{"compound": "Ru3ScC", "space_group": "Pm-3m", "method": "optB86b-vdW", "remark": "without LO-TO splitting", "ω_max(Γ) [1/cm]": 551}
{"compound": "Nb2Ba2O7", "space_group": "C2/m", "method": "BEEF-vdW", "remark": "without LO-TO splitting", "ω_max(Γ) [1/cm]": 857}